First-principles data

HSE06 predicts that the vacancy–tungsten complex (V_O–W_Hf) in HZO (space group Pc) (polar orthorhombic phase, Hf and Zr in alternate (001) planes, charge +3, spin 1/2, on the O site with 2 Hf and 2 Zr at a mean 2.19 Å, about C1 symmetry, nucleus: O with 1 W at 1.95 Å, 2 Zr at 2.12 to 2.32 Å and 1 Hf at 2.64 Å, 1.95 Å from the atom with the most spin) has an isotropic ¹⁷O hyperfine coupling a of 0.66 MHz, an axial ¹⁷O hyperfine coupling b (A∥ = a + 2b) of -7.72 MHz, a quadrupole coupling eQVzz/h of ¹⁷O of 2.17 MHz, a field-gradient asymmetry η of 0.83, a net spin on the atom (in its Voronoi cell) of 0.054 electrons and a net p spin on the atom (in its PAW sphere) of 0.019 electrons.
transition-state theory on r²SCAN+rVV10 gives the etch step *Al + *OH + HBr(g) → *Al-Br + H2O(g) (HBr turning OH into H2O) on hydroxylated α-Al2O3(0001), with 5.1 terminal OH and 5.1 bridging OH per nm² (1.37 nm² cell) (remark: not checked against measurements; a barrierless path may exist; a higher saddle may lie on the way; other bonds change too; the products lie above the transition state; the saddle covers only a later part of the step) a log10 of the rate constant of crossing the barrier in s⁻¹ (from the start of the path, 25 °C) of 10.1, a log10 of the rate constant of crossing the barrier in s⁻¹ (from the start of the path, 250 °C) of 11.0 and a log10 of the rate constant of crossing the barrier in s⁻¹ (from the start of the path, 600 °C) of 11.5.
HSE06 on r²SCAN geometries gives an O atom (bonded to 2 Ga and 1 Zn; 3.19 Å from the defect) at an O vacancy holding one H (charge +1; as H on metal; the missing O was bonded to 2 Ga and 1 Zn; nearest metals Ga at 1.7 Å, Zn at 2.1 Å, Ga at 2.4 Å, Zn at 3.5 Å and Zn at 3.6 Å) in In-Ga-Zn oxide (amorphous, 1:1:2 metal atomic ratio) (remark: such values missed their lab check; a learned potential made the glass) a quadrupole coupling C_Q of ¹⁷O of 5.66 MHz.
LAK on r²SCAN geometries gives an O atom (bonded to 4 In; 3.28 Å from the defect) at an O vacancy holding one H (charge +1; as H on metal; the missing O was bonded to 4 In; nearest metals In at 2.1 Å, In at 2.3 Å, In at 2.5 Å, In at 2.6 Å and Ga at 3.3 Å) in amorphous In-Ga-Zn oxide (In:Ga:Zn = 4:1:1) (remark: such values missed their lab check; a learned potential made the glass) a quadrupole coupling C_Q of ¹⁷O of 2.75 MHz.
rev-vdW-DF2//r²SCAN+rVV10 gives the etch step I(g) → I (on its neighbour Si and a further Si), with the surface's Si-Si parted (the first reaction of I• near the Si-Si back bond of (*Si)2(*SiH)SiI) on Si(100)-(2×1), with one H on each dimer atom (1.18 nm² cell) (remark: r2SCAN+rVV10 missed its lab check on barriers; a barrierless path may exist; a lower path may exist; another bond may react more easily; semilocal DFT tends to lower or remove radicals' barriers; the saddle may be that of another motion; without the halogen atom's spin-orbit coupling) a transition-state energy (relative to the separated reactants) of -0.38 eV.
transition-state theory on rev-vdW-DF2//r²SCAN+rVV10 predicts that the reaction O-Ni(acac)* + N2H4 → O-Ni(NHNH2)* + Hacac (co-reactant's ligand exchange; following O-H* + Ni(acac)2 → O-Ni(acac)* + Hacac; the grafted Ni is bonded to one O and one OH of the surface) on SiO2(101) surface (α-cristobalite) bearing 4.9 OH/nm² as single silanols (periodic surface cell, 1.63 nm²) (remark: r2SCAN+rVV10 missed its lab check on barriers; a spin crossing wasn't calculated; the products lie above the transition state; this method's largest rise lies between other states) has a log10 of the rate constant of crossing the barrier in s⁻¹ (from the adsorbed state, 100 °C) of 0.3, a log10 of the rate constant of crossing the barrier in s⁻¹ (from the adsorbed state, 200 °C) of 3.1, a log10 of the rate constant of crossing the barrier in s⁻¹ (from the adsorbed state, 300 °C) of 4.9 and a log10 of the rate constant of crossing the barrier in s⁻¹ (from the adsorbed state, 400 °C) of 6.2.
RPBE//rev-vdW-DF2 gives the reaction MoO2I2(g) + 7/3 BH3(g) → Mo(s) + 1/3 BI3(g) + 2 BH2OH(g) + HI(g) (remark: this method missed its lab check, putting depositions too far uphill) an electronic reaction energy of -2.27 eV, a reaction free energy with each gas at 1 bar (200 °C) of -2.02 eV, a reaction free energy with each gas at 1 bar (300 °C) of -2.01 eV and a reaction free energy with each gas at 1 bar (400 °C) of -2.00 eV.
DD-r²SCAN gives an oxygen vacancy in wurtzite beryllium oxide (spin magnetic moments of 1 and 0 μB in charge states +1 and 0, respectively) (remark: such values missed their lab check) a relaxation energy (charge +1, from the geometry of charge 0) of 1.93 eV, a Huang Rhys factor (charge +1, from the geometry of charge 0) of 23, an effective phonon energy (charge +1, along the +1/0 configuration coordinate) of 76 meV, a relaxation energy (charge 0, from the geometry of charge +1) of 1.87 eV, a Huang Rhys factor (charge 0, from the geometry of charge +1) of 21 and an effective phonon energy (charge 0, along the +1/0 configuration coordinate) of 82 meV.
r²SCAN predicts that interstitial O near the interface of SiO2 on 4H-SiC(1-100) (0.0 Å into the 4H-SiC from interface 2, bonded to 2 Si at charge +1, bonded to 2 Si at charge -2) (remark: one site in one model; one charge is only metastable; its rebonding leaves an atom further out short of a bond; the defect moves or rebonds away from this site; its depth differs with its charge; the same calculation in HSE06 missed its lab check) has a transition level above valence band of 4H-SiC (0/-1) of 2.84 eV.
optB88-vdW//rev-vdW-DF2 predicts that Ni(dmap)2 adsorbed on Ni/Si-terminated NiSi(111) precovered with 7.8 Ni per nm² (1.54 nm² cell, dmap: 1-dimethylamino-2-propoxide) (remark: the same calculation in rev-vdW-DF2 missed its lab check on clean surfaces) has an adsorption energy (negative if bound) of -3.47 eV.
transition-state theory on HSE06-D3(BJ)//r²SCAN+rVV10 gives the etch step (*C)2CH2 → the surface without it + CH2(g) (CH2 leaving; once the site has reacted with 1 H2) on diamond(111) with one H on each top C atom (supercell cross-section 0.88 nm²) (remark: r2SCAN+rVV10 missed its lab check on barriers; a spin crossing wasn't calculated; the path was followed in a higher electronic state) a log10 of the rate constant of crossing the barrier in s⁻¹ (25 °C) of -57.0, a log10 of the rate constant of crossing the barrier in s⁻¹ (250 °C) of -26.0 and a log10 of the rate constant of crossing the barrier in s⁻¹ (600 °C) of -9.3.
rev-vdW-DF2 predicts that an ordered monolayer of the phosphonic acid C12H24F3O3P (R-PO(OH)2 → RPO3H* + ½ H2, R = 12,12,12-trifluorododecyl) on clean RuAl(110) surface (3.99 molecules/nm², 1 per cell) (remark: not checked against measurements; r2SCAN+rVV10's magnetism here may be an artefact) has a reaction energy per molecule (from the uncoated surface and the gas, negative if favourable) of -2.82 eV, a reaction energy per area (from the uncoated surface and the gas, negative if favourable) of -11.2 eV/nm² and a work function of the uncoated surface of 4.97 eV.
DD-PBE0 on HSE06 geometries gives the zinc–titanium complex (Zn_In–Ti_In) in cubic indium oxide (charge +1, spin 1/2, on the In site with 6 O at a mean 2.19 Å and the In site with 6 O at a mean 2.19 Å, about C1 symmetry, nucleus: In with 6 O at 2.12 to 2.26 Å, 2.26 Å from the atom with the most spin) (remark: a lower, rearranged state exists) a quadrupole coupling eQVzz/h of ¹¹⁵In of 174 MHz and a net spin on the atom (in its Voronoi cell) of -0.005 electrons.
r²SCAN predicts that zirconium carbide (space group Fm-3m) (under uniaxial tension along [110], all other stress components relaxed) (remark: past the first instability in r2SCAN) has a stiffness of the softest long-wavelength acoustic wave (at 15% tensile strain) of 35.9 GPa, a stiffness of the softest long-wavelength acoustic wave (at 17.5% tensile strain) of 14.9 GPa, a stiffness of the softest long-wavelength acoustic wave (at 20% tensile strain) of -3.9 GPa, a stiffness of the softest long-wavelength acoustic wave (at 22.5% tensile strain) of -21.6 GPa and a stiffness of the softest long-wavelength acoustic wave (at 25% tensile strain) of -37.0 GPa.
r²SCAN+rVV10 predicts that the removal of one surface atom as GeH(g) on Ge(100)-(2×1), with one H on each dimer atom, after adsorbing 1.6 O per nm² (1.28 nm² cell) (remark: not checked against measurements; a rebuilt layer, which a real surface needn't reach; an upper bound) has a removal energy (at the easiest site found, with any ligands taken from the surface) of 5.21 eV.
r²SCAN+rVV10 on r²SCAN geometries gives an extra Mo atom in amorphous SiO2 of low density (charge +1, mean over cells) (remark: not checked against measurements; the glass is a bond-switching model) a barrier to migrate 10 Å from its lowest site of 0.79 eV.
RPBE predicts that the hydrogen–nitrogen complex (H_i–N_S) in 2H-tungsten disulfide (2H polytype, at the measured lattice, charge 0, C3v symmetry, local vibrational mode: the 2nd highest of 4, a bend or wag of H across its bond to N, 2-fold degenerate) has a harmonic wavenumber of 887 cm-1.
PBE0-D3(BJ) predicts that the gas-phase reaction ZnMe(OEt) → ZnMe(OH) + C2H4 (remark: not checked against measurements) has an activation entropy at 298 K and 1 bar (one step) of 6 J/(mol K).
ωB97X-D3(BJ) predicts that gas-phase ligand exchange between ZrF4 and GeH4 to form ZrHF3 and GeH3F has a Zr-H distance (new bond in the first product) of 1.85 Å, a Zr-H Mayer bond order (new bond in the first product) of 0.97, a Hirshfeld charge on the Zr in the first product of 0.95 e, a Ge-F distance (new bond in the second product) of 1.75 Å, a Ge-F Mayer bond order (new bond in the second product) of 0.92 and a Hirshfeld charge on the Ge in the second product of 0.41 e.
GGA-PBEsol gives adsorbed C* on the (111) facet of rhodium (space group Fm-3m) (stepped (332) slab, no reconstruction, step type: B (close-packed, triangular microfacet), terrace width: 12.3 Å, coverage: 1 C per 8.0 Å of step, site: step, bonded neighbors: 1 edge Rh) a height above the unrelaxed step edge of 1.49 Å, an offset from the unrelaxed step edge towards the lower terrace of 0.85 Å and a shortest C-Rh distance of 1.67 Å.
HSE06 (relaxed in HSE06) gives O_i defect in amorphous Ga-Zn oxide, cation ratio Ga:Zn = 5:1 (site whose relaxed geometry at charge 0 is a peroxide anion, neighbors Ga at 1.92 and 2.02 Å for one O, Zn at 1.99 Å and Ga at 2.05 Å for its partner, E_F at the bottom of the conduction band, ½O2 as reference) (remark: a learned potential made the glass; not checked against measurements, and a related check on crystals missed; one site in one model) a formation energy (charge 0) of 1.57 eV, a formation energy (charge -1) of -0.27 eV and a formation energy (charge -2) of -2.28 eV.
DD-PBE0 on HSE06 geometries predicts that the fluorine–tungsten complex (F_i–W_In) in IGZO (space group P2/m) (Ga and Zn ordered in rows, charge +1, spin 1/2, on the In site with 6 O at a mean 2.19 Å, about Cs symmetry, nucleus: In with 6 O at 2.14 to 2.24 Å, 3.31 Å from the atom with the most spin, mean of 2 alike) (remark: sensitive to the k-mesh) has a quadrupole coupling eQVzz/h of ¹¹⁵In of 193 MHz and a net spin on the atom (in its Voronoi cell) of 0.020 electrons.
LAK on r²SCAN geometries predicts that an O atom (bonded to 2 In and 2 Ga; 2.22 Å from the defect) at an O vacancy holding two H (charge +2; as one H on metal and a hydroxyl; the missing O was bonded to 1 In and 2 Ga; nearest metals Ga at 1.8 Å, Ga at 2.0 Å, In at 2.6 Å, In at 3.3 Å and In at 3.3 Å) in amorphous In-Ga mixed oxide with a molar In-to-Ga ratio of 2:1 (remark: such values missed their lab check; a learned potential made the glass; includes a lasting rearrangement of the glass) has a quadrupole coupling C_Q of ¹⁷O of 1.43 MHz.
r²SCAN+rVV10 gives the removal of one surface atom as AuCl3(g) on Au(111) slab, initially bare, with Cl surface coverage of 3.4 atoms per square nanometre (0.87 nm^2 surface supercell) (remark: not checked against measurements; an upper bound) a removal energy (at the easiest site found, with any ligands taken from the surface) of 4.95 eV.